DFT results

Crystal, Symmetry, Functional, Density of electronic states at ε_F [per eV per atom]
AlAgZr₂, Pmmm, r2SCAN meta-GGA, 0.78
V14WRu, Cmmm, r2SCAN meta-GGA, 1.23
ZnCuLa₂As₂O₂, P-4m2, r2SCAN meta-GGA, 0.26
Rh₅Sc₂Si, Pbam, r2SCAN meta-GGA, 0.51
AlIn₅, I4/mcm, r2SCAN meta-GGA, 0.44
Au₃Cu₂Pd₄, C2/m, r2SCAN meta-GGA, 0.40
Sc2WNi9, P4/mmm, r2SCAN meta-GGA, 0.33
Al₃Hf₂Sc, Imma, r2SCAN meta-GGA, 0.69
Pt₂SrSb₂, C2/m, r2SCAN meta-GGA, 0.40
Nb₂Ta₂Hf, R-3m, r2SCAN meta-GGA, 1.36
Zr6RhAu5, C2/m, r2SCAN meta-GGA, 0.59
GaCuYLa, F-43m, r2SCAN meta-GGA, 0.68